Formula & Space group & System & Method & Remark & Result \\
\hline
Sn3TeSe8 & - & freestanding sheet & DFT-PBEsol & - & calculated largest Eg near the Fermi energy 0.369 eV; calculated energy gap between occupied and unoccupied states 0.369 eV \\
CsMnCl3 & Pm-3m & neutral O interstitial, 30-atom cell & DFT-PBEsol & - & calculated largest Eg near the Fermi energy 1.433 eV; calculated energy gap between occupied and unoccupied states 1.433 eV \\
InGa2AlSb4 & I-4 & B substituting for Al, 1 in 4 & mBEEF & - & calculated largest Eg near the Fermi energy 0.311 eV; calculated energy gap between occupied and unoccupied states 0.311 eV \\
aluminum zirconium titanium oxide Al4ZrTiO10 & Amm2, no. 38 & neutral oxygen vacancy (V_O) (next to 2 Al and 2 Ti), 48-atom cell & DSH & doubtful & calculated largest Eg near the Fermi energy 3.715 eV \\
Pb4Sn3S4Se3 & Cm, no. 8 & - & DFT-HSE06 & doubtful: the cells may differ in a second way, such as a distortion that only some of them made, so their differences needn't come from the stated change & calculated largest Eg near the Fermi energy 0.294 eV; calculated energy gap between occupied and unoccupied states 0.294 eV \\
SnPt3S2Se6 & - & neutral selenium vacancy (V_Se) (site 2 of 6) in a sheet, 36-atom cell & r2SCAN+D3(BJ) & - & calculated largest Eg near the Fermi energy 0.695 eV; calculated energy gap between occupied and unoccupied states 0.695 eV \\
gallium aluminum antimonide GaAl3Sb4 & I-42m, no. 121 & - & BEEF-vdW & - & calculated largest Eg near the Fermi energy 0.804 eV; calculated energy gap between occupied and unoccupied states 0.804 eV \\
La4MnOSe6 & P63mc, no. 186 & strontium substitutional on lanthanum (Sr_La) (site 1 of 2), 1 in 8 & PBEsol+U & - & calculated largest Eg near the Fermi energy 1.849 eV \\
K3NO3 & I4cm, no. 108 & - & DFT-PBEsol & - & calculated largest Eg near the Fermi energy 2.072 eV; calculated energy gap between occupied and unoccupied states 0.245 eV \\
Li2MgGeS4 & I-4, no. 82 & - & r2SCANh & - & calculated largest Eg near the Fermi energy 4.069 eV; calculated energy gap between occupied and unoccupied states 4.069 eV \\
ZrOTe & P4/nmm, no. 129 & - & DFT-r2SCAN & - & calculated largest Eg near the Fermi energy 0.866 eV; calculated energy gap between occupied and unoccupied states 0.866 eV \\
magnesium molybdenum oxide Mg2Mo3O8 & P63mc, no. 186 & lutetium substitutional on magnesium (Lu_Mg) (4-fold site), 1 in 4 & DFT-r2SCAN & doubtful: this method may have relaxed the cell to another structure than the given one & calculated largest Eg near the Fermi energy 0.746 eV; calculated energy gap between occupied and unoccupied states 0.000 eV \\